Simulation summary

Q: What does HSE give for Na2CsP (space group R-3m, No. 166)?
A: The electron effective mass is 0.17 m_e.